| Compound | Space group | Case | Functional | Electron affinity χ [eV] |
|---|---|---|---|---|
| Zr2N2O | C2/m, no. 12 | (110) face, 11.7 Å film | PBEsol | 3.46 |
| Cs2AgAuTe2 | P-6m2 | (11-20) surface, 7.1 Å film | HSE06 | 2.23 |
| HgP2 | Pna21 | (100) surface, 14.7 Å film | HISS | 3.19 |
| SbGaS2Te | Cc, no. 9 | (010) face, 13.9 Å film | HSE06 | 3.98 |
| K4BeP2 | R-3m, no. 166 | (11-20) face, 11.0 Å film | PBEsol | 1.99 |
| SrBi2O6 | P-31m | (11-20) surface, 5.6 Å film | r2SCAN | 6.10 |
| CsAcS2 | R3m | (11-20) surface, 8.8 Å film | HISS+SOC | 1.36 |
| LaMoO4 | C2/c, no. 15 | (010) face, 11.4 Å film | r2SCAN | 3.30 |
| Fr2KYBr6 | Fm-3m | (110) surface, 12.4 Å film | r2SCAN | 2.06 |
| SnZrS3 | Pnma, no. 62 | (010) face, 5.5 Å film | SG4 | 4.11 |
| CaBe2N2 | I4/mcm, no. 140 | (100) face, 8.3 Å film | r2SCAN+D4 | 2.68 |
| lanthanum dititanate (La2Ti2O7) | - | (110)-oriented film, about 12 Å thick (on the ordered crystal's own axes) | mBEEF | 2.12 |